According to transition-state theory on r2SCAN+rVV10, the reaction Si-H* + AlCl3 → Si-AlCl2* + HCl (ligand exchange on a hydrogen-ended surface) on Si(111), with one H on each top Si atom (1.15 nm² cell) (remark: not checked against measurements) has a log10 of the number of barrier crossings per second per free site from the gas at 1 Torr and 100 °C of -10.4, a log10 of the number of barrier crossings per second per free site from the gas at 1 Torr and 200 °C of -7.8, a log10 of the number of barrier crossings per second per free site from the gas at 1 Torr and 300 °C of -6.1, a log10 of the number of barrier crossings per second per free site from the gas at 1 Torr and 400 °C of -4.8, a log10 k for the surface reaction of the adsorbed reactant (k in s⁻¹, 100 °C) of -7.2 and a log10 k for the surface reaction of the adsorbed reactant (k in s⁻¹, 200 °C) of -3.0.